Simulation summary

* 4H-SiC (P6₃mc), vanadium dopant on a Si site next to the F interstitial, 4H polytype, charge +1, spin 1/2, on the quasi-cubic site of Si, about C1 symmetry, nucleus: C with 3 Si at 1.85 to 1.87 Å and 1 V at 1.96 Å, 1.96 Å from the atom with the most spin: r2SCAN on HSE06 geometries (remark: in a test radical the isotropic part was over 25% off the all-electron value) A_iso(¹³C) -11.8 MHz, axial component b of the carbon-13 hyperfine tensor (A∥ = a + 2b) 2.04 MHz
* C (Fd3̄m), substitutional S impurity, charge +1, spin 1/2, about C3v symmetry, nucleus: C with 3 C at 1.52 to 1.54 Å and 1 S at 1.69 Å, 1.69 Å from the atom with the most spin, mean of 3 alike: DD-PBE0 on HSE06 geometries A_iso(¹³C) 54.0 MHz, axial component b of the carbon-13 hyperfine tensor (A∥ = a + 2b) 5.18 MHz, Voronoi spin population of the atom 0.053 electrons